| Formula | Space group | System | Functional | Energy to give off solid SiBr4 [eV per formula unit of SiBr₄] | First-stage gravimetric SiBr4 release capacity [%] |
|---|---|---|---|---|---|
| Mg3SiS4Br2 | P21 | species: SiBr4 | r2SCAN | 1.58 | 44.7 |